First-principles data

Crystal  Symmetry  System  Theory  Remark  Result
4-cation-layer rutile (P42/mnm) TiO2(110) slab in vacuum  -  uncapped, lattice free to relax in plane, pre-relaxation areas  LDA on r²SCAN+rVV10 geometries  not checked against measurements; these methods wrongly put other TiO2 phases below rutile  energy relative to the bulk rutile (P42/mnm) phase 216.8 meV per cation
gaseous SiH2ClBr  -  name: bromochlorosilane  PBE0-D3(BJ)//ωB97X-D3(BJ)  -  vertical ionization energy 10.80 eV; adiabatic ionization energy 10.54 eV
monoclinic (P21/c) Hf0.5Zr0.5O2 where Y and Sc occupy 3.12% and 3.12% of the cation sites and compensating vacancies occupy 1.56% of the O sites  -  stress-free, Hf15Zr15YScO63 SQS supercell, one configuration  r²SCAN  not checked against measurements  shortest edge of the pseudocubic cell 5.148 Å; middle edge of the pseudocubic cell 5.211 Å; longest edge of the pseudocubic cell 5.310 Å
aqueous [Mn(NH3)2(H2O)4]²⁺ ion  -  sextet state, octahedral geometry  ωB97M-V/SMD//B3LYP-D4 with no outer waters  -  Wiberg bond order from Mn to ammonia 0.20; lowest Wiberg bond order from Mn to water 0.13; highest Wiberg bond order from Mn to water 0.14
cyclo[C(CHCH)CCCHCH](ads) on Ru(10-15)  -  -  r²SCAN+rVV10//rev-vdW-DF2  the same calculation in rev-vdW-DF2 missed its lab check  formation energy (against CH4(g) and H2(g)) 6.91 eV
isolated Mo adatom on Mo(110) with 0.25 ML of Cu substituted into the surface layer  -  -  r²SCAN+rVV10  this method missed its lab check on metal adatoms; the added element's arrangement is assumed  adsorption energy from the free atom (negative if bound) -4.694 eV
theta-CuAl2  No. 140  Ga dopant on an Al site (Ga_Al)  RPBE  not checked against measurements  relaxation volume 1.1 Å³; slope of the formation energy with tensile biaxial strain in the (001) plane -8 meV/%; slope of the formation energy with tensile strain under uniaxial stress along [100] -3 meV/%
gas-phase reaction MoO(OtBu)4 → MoO(OtBu)3 + OtBu  -  -  a collision-limit estimate on PBE0-D3(BJ)  not checked against measurements  log10 of an upper bound on the high-pressure rate constant in s⁻¹ (200 °C) -4.0; log10 of an upper bound on the high-pressure rate constant in s⁻¹ (300 °C) 0.4; log10 of an upper bound on the high-pressure rate constant in s⁻¹ (400 °C) 3.5
monoclinic ZrO2(-111), hydroxylated (4.5 bridging OH per nm²)  -  reaction Mo(NMe2)4 → Mo(NMe2)3* + NMe2* (with further changes of bonds; Mo(NMe2)4 = tetrakis(dimethylamido)molybdenum), 1.33 nm² surface unit cell, gas-phase pressure of 10 Pa  transition-state theory on optB88-vdW//r²SCAN+rVV10  r2SCAN+rVV10 missed its lab check on sticking probabilities; a lower path may exist; includes a rearrangement of the surface; its electronic state is in doubt; other bonds change too; with estimated vibrations  log10 of the net rate per site in s⁻¹, ignoring competing reactions (150 °C) -4.3; log10 of the net rate per site in s⁻¹, ignoring competing reactions (250 °C) -4.6; log10 of the net rate per site in s⁻¹, ignoring competing reactions (350 °C) -4.9; log10 of the net rate per site in s⁻¹, ignoring competing reactions (450 °C) -5.0
gas-phase dissociative attachment (e + HfCl4(AsH3) → AsH3 + HfCl4⁻)  -  -  ωB97M-V//ωB97X-D3(BJ)  not checked against measurements  thermochemical threshold energy at 0 K -0.90 eV
oxidative reaction of CH3C(O)OOH with the Si–Si linkage of the silicon model cluster SiH(SiH3)F–SiH3 in aqueous medium  -  3 additional explicit water molecules, 1 M etchant, stepwise oxidation  ωB97M-V/C-PCM//B3LYP-D4  this method missed its lab check  Gibbs energy of the reactant complex relative to the separated reactants (25 °C) 23.3 kJ/mol; Gibbs energy of the first transition state relative to the separated reactants (Si-O forms and 2 H transfers, 25 °C) 51.2 kJ/mol; Gibbs energy of the intermediate relative to the separated reactants (adduct, 25 °C) 51.2 kJ/mol; Gibbs energy of the second transition state relative to the separated reactants (Si-O forms, Si-Si breaks, O-O breaks and 2 H transfers, 25 °C) 90.4 kJ/mol; Gibbs energy of the product complex relative to the separated reactants (25 °C) -509.7 kJ/mol
ZnS  No. 216  intrinsic stacking fault on (111), 2% biaxial compressive strain in the plane  HSE06 on r²SCAN geometries  not checked against measurements  fault energy 2.2 mJ/m²
polar orthorhombic (Pca21) ZrO2 with Ge on 6.25% of the cation sites  -  (001) film at -2% biaxial strain, one quasi-random Zr30Ge2O64 cell, lowest unconstrained path found for polarization reversal in 32 formula units  LDA  not checked against measurements; the path passes a structure below both polar states  switching barrier 5.6 meV per formula unit
the gas-phase dissociative ionization e⁻ + SnMe(NMe2)3 → SnMe(NMe2)2⁺ + NMe2 + 2 e⁻  -  -  PBE0-D3(BJ)//ωB97X-D3(BJ)  not checked against measurements  thermochemical threshold energy at 0 K 8.42 eV
Al adatom on Al/La-terminated C15 Al2La(111)  -  surface reconstructed within the as-cleaved cell, lowest-energy structure found  RPBE  the same calculation in r2SCAN missed its lab check on pure metals' adatoms  migration barrier 1.07 eV; activation energy of diffusion, formation plus migration (stoichiometric crystal at 300 °C) 1.48 eV
Si(111) whose top-layer Si atoms each carry one H  -  etch step (*Si)SiF3 + H2O2(g) → *Si(OH) + SiF3(OH)(g) (H2O2 breaking the last Si-Si back bond; once the site has reacted with 2 HF), periodic surface cell, 1.15 nm² in area  r²SCAN+rVV10  -  zero-point correction to the activation barrier (from the adsorbed state) -0.06 eV; zero-point correction to the transition-state energy (relative to the separated reactants) -0.01 eV; zero-point correction to the adsorption energy before reaction 0.05 eV; zero-point correction to the reaction energy (from the separated reactants to the separated products) 0.02 eV
gas-phase reaction AuCl(CNMe) → AuCl + CNMe  -  CNMe: methyl isocyanide  a collision-limit estimate on ωB97M(2)//PBE0-D3(BJ)  not checked against measurements  log10 of an upper bound on the high-pressure rate constant in s⁻¹ (200 °C) -11.4; log10 of an upper bound on the high-pressure rate constant in s⁻¹ (300 °C) -6.3; log10 of an upper bound on the high-pressure rate constant in s⁻¹ (400 °C) -2.7
polar orthorhombic (Pca21) ZrO2 with Sc on 6.25% of the cation sites and compensating vacancies on 1.56% of the O sites  -  ε_biax = -1%, (111) film, one Zr30Sc2O63 SQS, monodomain, axes: 1 long, 3 along P (P = 0 in fluorite)  r²SCAN+rVV10  not checked against measurements  piezoelectric constant e33 -1.56 C/m²; piezoelectric constant e31 -1.08 C/m²; piezoelectric constant e32 -1.76 C/m²; piezoelectric constant e15 -0.15 C/m²; piezoelectric constant e24 0.73 C/m²
amorphous 2:1:3 indium-gallium-zinc oxide  -  Zn atom (neighbours O at 1.94, 1.95, 1.97 and 2.06 Å; nearest metal In at 3.06 Å; 2.56 Å from the defect) at an O vacancy holding one H (charge 0; as H on metal; the missing O was bonded to 2 In, 1 Ga and 1 Zn; nearest metals In at 1.7 Å, In at 1.8 Å, Ga at 2.5 Å, Zn at 2.6 Å and Zn at 3.2 Å)  HSE06 on r²SCAN geometries  not checked against measurements; a learned potential made the glass; the isotropic part lacks core polarization; this form is never the stable one in HSE06  isotropic ⁶⁷Zn hyperfine coupling -7.0 MHz; principal ⁶⁷Zn hyperfine value (smallest in size) -5.9 MHz; principal ⁶⁷Zn hyperfine value (middle in size) -7.5 MHz; principal ⁶⁷Zn hyperfine value (largest in size) -7.6 MHz
isolated neutral Kr–Ru atom pair  -  ΔE = E_pair − ΣE_atom, lowest electronic state identified  scalar-relativistic MP2  not checked against measurements  interaction energy (3 Å apart) 0.061 eV; interaction energy (3.25 Å apart) 0.008 eV
SiF2/Ti5Si3(0001) with mixed Si/Ti termination  -  -  optB88-vdW//rev-vdW-DF2  the same calculation in rev-vdW-DF2 missed its lab check; the program warned about an electronic state  adsorption energy (negative if bound) -2.66 eV; formation energy (against HF(g), SiH4(g) and H2(g)) -3.85 eV
gas-phase reaction Cd(NEtMe)2 → CdH(NEtMe) + MeN=CHMe  -  -  r²SCAN-D4//PBE0-D3(BJ)  not checked against measurements  activation enthalpy at 298 K (one step) 154.9 kJ/mol
ReAl12  No. 204  r²SCAN geometry  r²SCAN+SOC + Boltzmann transport with a constant mean free path  the same calculation in r2SCAN missed its lab check  ordinary weak-field Hall coefficient at 295 K (negative if electron-like) 9.66 ×10⁻¹⁰ m³/C
dissociation of adsorbed CH3C(CH2)OH into adsorbed CH2C(CH2)OH and H on Cu(111)  -  -  rev-vdW-DF2  -  C-H distance in the transition state (breaking bond) 1.69 Å; magnitude of the transition state's imaginary frequency (rigid slab) 1034 cm-1; net Bader charge on the adsorbate in the transition state -0.18 e; zero-point correction to the forward barrier -0.19 eV